Calculated properties

Cu5CoPt2Ni6 (No. 8) was studied in PET-OMat-S (machine-learned potential) (remark: doubtful: the cell and its end members may not have kept one structure), where its energy of mixing ΔE_mix (reference states: Cu5Co3Ni6 and Cu5Pt3Ni6, both in space group Cm) equals 8.056 meV/atom.